Compound & System & Theory & Remark & Fermi energy relative to the Ge VBM at which charge states +1 and 0 are equally stable [eV] & Ec − E(+1/0), Ge [eV] & Thermodynamic transition level ε(+1/0) relative to the valence band maximum of amorphous GeO2 [eV] & Conduction band minimum of amorphous GeO2 minus the (+1/0) charge transition level [eV] \\
\hline
Ge dangling bond with three Ge back-bonds in the near-interface region of Ge(001) covered by GeO2 & z = 0.8 Å into Ge, with z = 0 at interface 1 & DFT-HSE06 & one site in one model; one charge is only metastable; this method failed its lab check on Si and SiC & -0.39 & 1.06 & 3.16 & 2.03 \\